| crystal | symmetry | case | functional | remark | result |
|---|---|---|---|---|---|
| C | Fd-3m | Cu on C's site, net spin 2 μB at charge -1 and 1 μB at charge -2 | HISS | such values missed their lab check | classical (Franck-Condon) emission energy for radiative electron capture at charge -1 1.50 eV; vertical optical transition energy for electron ionization at q = -2 1.82 eV; classical (Franck-Condon) emission energy for radiative hole capture at charge -2 4.20 eV; vertical valence-band-to-defect transition energy, initial charge -1 4.52 eV |
| extra O atom at an interstitial site near the SiO₂/Si₃N₄ interface | - | on the a-SiO₂ side, 5.5 Å from interface 1, bonds to Si: 2 at charge 0, 2 at charge -2 | HISS | one site in one model; shallow levels aren't counted; the defect moves or rebonds away from this site; its depth differs with its charge | preferred charge state for a Fermi level at the valence band top of amorphous Si₃N₄ 0.00 e; stable charge state with the Fermi level at the conduction band minimum of a-Si₃N₄ -2 e |
| Al adatom on free-standing bicrystalline graphene with a pentagon-heptagon tilt boundary, θ = 21.8° | - | relaxed adsorption geometry | r2SCAN+rVV10 | this method missed its lab check | distance from the sheet's mid-plane 2.12 Å |
| alpha-quartz silicon(IV) oxide | #154 | P on the Si site paired with B on the Si site, C1 geometry, q = +1 | HSE06 at r2SCAN's lattice | - | average distance between the defect P atom and 4 neighboring O atoms 1.530 Å; average distance between the defect B atom and 3 neighboring O atoms 1.440 Å |